DFT results

monoclinic Au-Zn-Al compound Au8Zn2Al (C2/m, #12), -3% biaxial strain parallel to (100), zero out-of-plane strain by PBEsol -> near-Fermi-level density of states (DOS, window half-width ≈ 0.4 eV) 0.258 states/eV per atom, energy relative to the unstrained structure 34.07 meV atom⁻¹, mean in-plane stress (negative in compression) -12.16 GPa